Calculated properties

Rb<sub>2</sub>AgTaS<sub>4</sub> (space group Fddd)
functional: r²SCAN+rVV10
ΔE<sub>f</sub>: -1.21 eV/atom

orthorhombic GeS (space group Pnma), P on S's site
functional: the study of a defect (r²SCAN+rVV10, against HSE06's band edges)
defect formation energy E<sub>f</sub> (E<sub>F</sub> at midgap, most favorable chemical potentials): 0.52 eV

NiMnP<sub>2</sub>O<sub>7</sub> (space group C2), neutral oxygen vacancy
functional: r²SCAN+U
change in total cell magnetization due to one vacancy: 0.00 μ_B

BaNb<sub>2</sub>O<sub>6</sub> (barium metaniobate) (space group Pmma)
functional: DFT-HSE06
ΔE<sub>f</sub>: -2.92 eV/atom